Crystal; System; Method; Remark; Result
clean RuAl(110); "surface Al atom (bonded to 6 Ru and 4 Al, and to Ru of the adsorbate; 0.3 Å below the adsorbate-free surface's top heavy atom) beside intact adsorbed (benzene)(1,3-cyclohexadiene)ruthenium, coverage = 1.00/nm2"; r²SCAN ΔSCF on r²SCAN+rVV10 geometries; "its lab check passed, but had no case like this; partly dissociated, with a bond stretched by over 18%; at best metastable, as a reacted form is lower"; "Al 2p3/2 binding energy shift relative to the substrate peak -0.15 eV; initial-state component of the Al 2p3/2 binding energy shift with respect to the substrate line -0.10 eV; core-hole screening contribution to the Al 2p3/2 BE shift relative to the substrate signal -0.05 eV"
amorphous Al2O3 with 7.2 OH groups/nm²; "surface Al atom (bonded to 4 O, and to O of the adsorbate; 1.2 Å below the adsorbate-free surface's top heavy atom) beside adsorbed atomic O, coverage = 0.90/nm2"; PBEsol ΔSCF on r²SCAN+rVV10 geometries; "one small patch, and a learned potential made the glass; the surface is metastable, as it has a lower form; at best metastable, as a reacted form is lower; a bond of the surface opens"; Al 2p3/2 binding energy shift relative to the substrate peak -0.09 eV